{"formula": "SiO2(101) (α-cristobalite, single SiOH: 4.9 nm⁻²)", "case": "surface O atom (bonded to H and Si, and to Hf of the adsorbate; donating an H bond to O; 0.1 Å below the adsorbate-free surface's top heavy atom) beside the adsorbed product of the step O-HfI3* + H2O → O-HfI2(OH)* + HI (earlier: HfI4 binds at O-H and loses I as HI), coverage 0.61 per nm²", "xc": "r2SCAN on r2SCAN+rVV10 geometries", "remark": "the product may have lower forms", "ground-state Bader charge of O [e]": -1.48, "Bader charge of O with the core hole (hole charge included) [e]": -0.90}
{"formula": "monoclinic hafnium oxide", "case": "tin–silicon complex (Sn_Hf–Si_Hf), charge 0", "xc": "r²SCAN", "q_Bader(O) for one atom 1.0 Å from the defect center [e]": -1.45, "q_Bader(O) for one atom 1.7 Å from the defect center [e]": -1.50, "q_Bader(O) for one atom 2.4 Å from the defect center [e]": -1.33, "q_Bader(O) for one atom 2.5 Å from the defect center [e]": -1.49, "q_Bader(O) for one atom 2.7 Å from the defect center [e]": -1.35, "q_Bader(O) for one atom 2.8 Å from the defect center [e]": -1.29}
{"formula": "baddeleyite (zirconia)", "case": "oxygen self-interstitial (O_i), charge -2, atom: O with 3 Zr at 2.09 to 2.20 Å and 5 O at 2.36 to 2.62 Å, part of the defect", "xc": "r²SCAN", "ground-state Bader charge of O [e]": -1.27}
{"formula": "monoclinic IGZO", "sg": "P2/m", "case": "oxygen–hafnium complex (O_i–Hf_In), Ga and Zn ordered in rows, charge -1, on the O site with 1 Zn at 1.98 Å and 3 In at 2.15 to 2.17 Å and the In site with 6 O at 2.15 to 2.21 Å, atom: O with 1 Hf at 2.04 Å, 2 Zn at 2.04 to 2.58 Å, 1 In at 2.06 Å and 4 O at 2.40 to 2.55 Å, part of the defect", "xc": "r²SCAN", "ground-state Bader charge of O [e]": -1.26}
{"formula": "α-alumina", "case": "interstitial carbon (C_i), charge 0", "xc": "r²SCAN", "q_Bader(O) for one atom 2.6 Å from the defect center [e]": -1.68, "O Bader charge (mean of 3 atoms, 2.7 Å from defect centre) [e]": -1.67, "q_Bader(O) for one atom 2.8 Å from the defect center [e]": -1.67, "q_Bader(Al) for one atom 2.9 Å from the defect center [e]": 2.51, "q_Bader(O) for one atom 3.0 Å from the defect center [e]": -1.66, "q_Bader(O) for one atom 4.0 Å from the defect center [e]": -1.67}
{"formula": "Ir(111), with a quarter layer of O in fcc hollows (2×2)", "case": "O atom (bonded to C) of intact adsorbed CO, coverage 0.98 per nm²", "xc": "r2SCAN on r2SCAN+rVV10 geometries", "ground-state Bader charge of O [e]": -1.11, "Bader charge of O with the core hole (hole charge included) [e]": -0.69, "increase in the adsorbate's Bader electron population with the core hole (an overestimate of the charge transfer)": 0.86}
{"formula": "Ru", "sg": "Fm-3m", "case": "interstitial O at the coherent twin boundary on (111)", "xc": "r²SCAN", "Bader charge on O at the most stable fault site [e]": -0.99, "nearest-neighbour distance of O at the lowest-energy site in the fault [Å]": 1.914, "QTAIM charge of O at a site remote from the fault [e]": -1.04, "O nearest-neighbour distance far from the fault plane [Å]": 2.053, "relaxation volume far from the fault [Å³]": 8.6}
{"formula": "(0001) face of GaN with three quarters of its outermost gallium atoms bound to OH and the remainder to H2O", "case": "surface O atom (bonded to Ga, and to Si of the adsorbate; 0.1 Å above the adsorbate-free surface's top heavy atom) beside the adsorbed product of the step O-H* + SiMe3(NMe2) → O-SiMe3* + HNMe2, coverage 0.95 per nm²", "xc": "r2SCAN on r2SCAN+rVV10 geometries", "remark": "the slab has an unscreened polarization field; the surface is metastable, as it has a lower form; the product may have lower forms", "ground-state Bader charge of O [e]": -1.51, "Bader charge of O with the core hole (hole charge included) [e]": -0.87}
{"formula": "GaAs(110), with one OH on each top Ga and one H on each top As", "case": "surface O atom (bonded to Ga, and to Si of the adsorbate; 0.1 Å below the adsorbate-free surface's top heavy atom) beside the adsorbed product of the step O-H* + SiMe3(NMe2) → O-SiMe3* + HNMe2, coverage 0.74 per nm²", "xc": "r2SCAN on r2SCAN+rVV10 geometries", "remark": "the surface is metastable, as it has a lower form; the product may have lower forms", "ground-state Bader charge of O [e]": -1.47, "Bader charge of O with the core hole (hole charge included) [e]": -0.87}
{"formula": "bare anatase-phase TiO2 (101) substrate", "case": "O atom (in MoO2; bonded to Mo) of the adsorbed product of the step MoO2Cl* → MoO2* + Cl* (earlier: MoO2Cl2 dissociates at its bond to Cl), coverage 0.86 per nm²", "xc": "r2SCAN on r2SCAN+rVV10 geometries", "remark": "the product may have lower forms", "ground-state Bader charge of O [e]": -0.76, "Bader charge of O with the core hole (hole charge included) [e]": -0.48, "increase in the adsorbate's Bader electron population with the core hole (an overestimate of the charge transfer)": 0.50}
{"formula": "p(2×1)-O/Mo(110) (0.5 ML, threefold hollow)", "case": "O atom (bonded to H and O, and to Mo of the surface; donating an H bond to O) of intact adsorbed H2O2, coverage 0.89 per nm²", "xc": "r2SCAN on r2SCAN+rVV10 geometries", "remark": "at best metastable, as a reacted form is lower", "ground-state Bader charge of O [e]": -0.67, "Bader charge of O with the core hole (hole charge included) [e]": -0.60, "increase in the adsorbate's Bader electron population with the core hole (an overestimate of the charge transfer)": 0.90}
{"formula": "rutile germanium dioxide", "case": "vacancy–silicon complex (V_O–Si_Ge), charge 0", "xc": "r²SCAN", "remark": "the vacancy's electrons may be shared out unevenly", "O Bader charge (mean of 4 atoms, 1.9 Å from defect centre) [e]": -1.42, "Ge Bader charge (mean of 2 atoms, 2.6 Å from defect centre) [e]": 1.98, "q_Bader(O) for one atom 2.8 Å from the defect center [e]": -1.45, "q_Bader(Ge) for one atom 2.9 Å from the defect center [e]": 2.56, "O Bader charge (mean of 2 atoms, 3.0 Å from defect centre) [e]": -1.28, "O Bader charge (mean of 4 atoms, 3.3 Å from defect centre) [e]": -1.28}